Calculated properties

compound; space group; case; method; remark; calculated minimum direct band gap [eV]
MgCdTe2; Amm2; +3% uniaxial strain along [010], other dimensions held; PBEsol; -; 1.330
Al2Cd3P4; C2/c; at the lattice parameters of Ca3Al2P4; HSE06; -; 1.405
Mg2HgZnS4; R3m; -; r2SCANh; -; 2.167
Au2CaSiS4; I222; -; HSE06; -; 3.095
Hg2Mg2SSe3; R3m; -; PBEsol; doubtful: the gap is so narrow that the bands may be crossed or inverted; 0.016
Hg2Sn2S3Te; R3m; at the lattice parameters of Pb2Hg2S3Te; r²SCAN; -; 0.399
Bi3Ba4LiO12; Im-3m; +2% strain along [111], no Poisson relaxation; B3PW91; -; 2.308
C10H4N2S2; P2_1/c; -; Hartree-Fock; -; 7.737
Cd2Pb3O8; C2/m; -; HSE06; -; 1.428
AuKCl4; P2_1/c; uniaxial [010] strain of +1.6%; HSE06@PBE; -; 2.782
CSe2; Cmce; under 4 GPa pressure; HISS; -; 2.127
PtHfO4; Cmmm; P2/m before relaxation; sX-LDA; -; 2.087
SiBr4; I-43m; at 2 GPa; rev-vdW-DF2; -; 3.542
HgCd5S3Te3; Cm; +0.8% equibiaxial strain in (001); M06-SX; -; 1.175
B4SbAsP2; Pm; +1.5% shear, axes [010] and [001]; PBEsol; -; 0.542
TlKO; C2/m; -; HSE06; -; 2.580